DFT results

Cr$_{3}$Te$_{4}$ (C2/m, no. 12) was studied in r2SCAN+rVV10, where its average vibrational frequency of the chromium atoms equals 178 cm⁻¹ and its average vibrational frequency of the tellurium atoms equals 108 cm⁻¹.

Within r²SCAN, RbScO$_{2}$ (R-3m, no. 166) is found to have an average vibrational frequency of the rubidium atoms of 115 cm⁻¹, an average vibrational frequency of the scandium atoms of 267 cm⁻¹ and an average vibrational frequency of the oxygen atoms of 377 cm⁻¹.